First-principles data

AlCuPd2 (No. 225) by DFT-PBEsol => density of states within about 0.2 eV of the Fermi level 0.422 states/eV per atom, mean Fermi velocity 7.141 10⁵ m/s
Hf2Si6Ta (No. 21) by rSCAN => density of states within about 0.2 eV of the Fermi level 0.254 states/eV per atom